DFT results

| formula | case | method | remark | infrared intensity (per cell, field normal to the surface) [km/mol] |
|---|---|---|---|---|
| low-cristobalite SiO₂(101) (single-silanol coverage: 4.9 nm⁻²) | band of the skeletal bend at CH bonded to two C and Ru (2 modes per cell) at the reacting site before the step O-Ru(C5H5)(CO)2* + H2O → O-Ru(OH)(CO)2* + CpH (earlier: RuCpEt(CO)2 binds at O-H and loses Et as C2H6), slab model with a cell area of 1.6 nm² | rev-vdW-DF2 | not checked against measurements | 7.9 |